DFT results

rhombohedral Li4Cl3Br (R-3m, #166), (11-20) slab, 9.3 Å film
functional: DFT (PBE)
valence band maximum below the vacuum level: 6.35 eV